Calculated properties

- monoclinic TiO (010) surface, on: cation: r²SCAN+U adsorption energy ΔE_ads of H bound to a surface metal or metalloid ion -0.60 eV, adsorption energy ΔE_ads of O bound to a surface metal or metalloid ion -2.71 eV, adsorption energy of H on a metal or metalloid ion less that of O 2.10 eV
- PrPdGa2 (131) surface (Cmcm, No. 63): r2SCAN surface energy per unit area 1.14 J/m2
- LaPt4Hg (111) surface (F-43m, No. 216): r2SCAN surface energy per unit area 1.48 J/m2
- K3BiPa2O9 (Cmmm): r2SCAN ΔE_f -2.69 eV per atom
- K4AgBiSe (Imma): r²SCAN+rVV10 compression modulus 19 GPa
- Ti7S6 (P63/mmc): r²SCAN+D4 atomic volume 16.2 Å^3/atom
- CaMgW2O8 (C2/m, No. 12): r²SCAN+U ΔSCF, scaled to measurement (remark: in a strongly distorted host) estimated energy of the first Ce³⁺ 4f–5d absorption band 3.54 eV
- TaNb2Ga2C2 (0001) surface (P63/mmc, No. 194), slab: large: RPBE CO adsorption energy using the revised PBE functional of Hammer, Hansen and Nørskov -0.42 eV